First-principles data

DFT (r2SCAN) run on CdBeSSe (space group P3m1) finished: a = 3.855 Å, c = 19.71 Å, crystallographic density Dx = 4.564 g/cm³, mean nearest-neighbor separation = 2.325 Å
hybrid DFT (HSE06) run on hexagonal NbLiTe2 (space group P63/mmc) finished: a = 3.746 Å, c = 14.74 Å, crystallographic density Dx = 6.585 g/cm³, mean nearest-neighbor separation = 2.818 Å